Computed values

HSE06//r2SCAN+rVV10 predicts that the reaction HF(g) → HF(surface, split or whole) on initially bare anatase TiO2(101), after adsorbing 3.4 HF per nm² (1.16 nm² cell) (remark: not checked against measurements; a rebuilt layer, which a real surface needn't reach) has a mean reaction energy (from zero up to this coverage) of -1.13 eV and a mean reaction energy (from 2.6 per nm² up to this coverage) of -1.10 eV.